## Nb3Ba2KO10 (#119)
r2SCAN results
volume per atom: 15.8 Å3/atom

## NbCa2N3 (#36)
PBE results
volume per atom: 16.4 Å3/atom